Simulation summary

r2SCAN predicts that interstitially dissolved oxygen at the asymmetric 77° boundary between (9 -5 -4 -3) and (-3 8 -5 -7) facing planes in hcp ruthenium (site ranked 22 of 116 by stability with a machine-learned interatomic potential (1 = most stable), 1.09 solute atoms/nm²) has a nearest-neighbour O–Ru spacing (minimum) of 1.95 Å, a net atomic charge of the O solute from Bader analysis of -0.99 e and an O solute Voronoi volume of 10.8 Å3.